First-principles data

With HSE, we obtain for hexagonal Al3RhNb2 (10-10) (P6_3/mmc, #194) (d_slab = 9.0 Å) a work function of 3.87 eV.
With r2SCAN+D3(BJ), we obtain for rhombohedral Pd3Rh2 (0001) (R-3m, #166) (d_slab = 11.1 Å) a work function of 5.28 eV.
With r²SCAN, we obtain for the (110) surface of MnRhPtAl (F-43m) (8.6 Å film) a work function of 4.80 eV.
With HSEsol, we obtain for tetragonal WFe5Si4 (110) (P4/mmm, #123) (d_slab = 5.8 Å) a work function of 4.85 eV.